formula; system; method; remark; result
a free-standing (010) film of 4 cation layers cut from non-polar orthorhombic (Pbcn) Hf0.5Zr0.5O2; indexed on a 4.9 × 5.7 × 5.2 Å cell, Hf and Zr in alternate planes, bare; HSE06 on r2SCAN+rVV10 geometries; not checked against measurements; "surface energy σ (mean of both faces) 1.3 J/m²; total energy relative to the bulk m-phase (P21/c) 605.8 meV per cation; ΔE_bulk of the parent phase relative to the m-phase (P21/c) 84.1 meV per cation; abs. face-to-face vacuum-level offset 0.16 eV"
binding of the C6H4NO2⁻ anion to [Co(H2O)6]²⁺ yielding [Co(C6H4NO2)(H2O)4]⁺ + 2 H2O in water; ligand, in any protonation state: picolinate; ωB97M-V/SMD//B3LYP-D4 with 12 explicit outer waters; "this method missed its lab check; the method's mean absolute error on like measurements is 1.8 log units"; "log10 of the association constant at 25 °C 10.3; standard Gibbs energy of reaction (ΔrG°) at 25 °C -58.6 kJ/mol"